Rh [Fm-3m], W migration by the vacancy mechanism, on Rh's site, paired with a vacancy of Rh | PBEsol on r²SCAN geometries (remark: the same calculation in r2SCAN missed its lab check on differences between solutes) | E$_{a}$ for diffusion, equilibrium c$_{v}$: 4.50 eV | Q at fixed vacancy concentration: 2.33 eV
TiAl$_{3}$ [I4/mmm], La diffusing by the vacancy mechanism, substitutional on the Al site, paired with an Al vacancy, chemical potentials limited by the elemental phases or spontaneous vacancy formation, competing compounds neglected | optB86b-vdW on r²SCAN geometries (remark: the same calculation in r2SCAN missed its lab check; diffusion in real samples may be far faster) | Q with thermal equilibrium vacancies (Ti-rich limit): 2.56 eV | Q with thermal equilibrium vacancies (Al-rich limit): 3.10 eV
Cu [Fm$\bar{3}$m], Li diffusing by the vacancy mechanism, substitutional on the Cu site, paired with V_Cu | RPBE on r²SCAN geometries (remark: the same calculation in r2SCAN missed its lab check on differences between solutes) | E$_{a}$ for diffusion, equilibrium c$_{v}$: 1.57 eV | Q at fixed vacancy concentration: 0.61 eV
Ti$_{3}$SiC$_{2}$ [P6$_{3}$/mmc], W diffusing by the vacancy mechanism, substitutional on the Si site, paired with V_Si | PBEsol on r²SCAN geometries (remark: the same calculation in r2SCAN missed its lab check; diffusion in real samples may be far faster) | equilibrium-vacancy diffusion activation energy with μ_Si set to bulk Si: 3.45 eV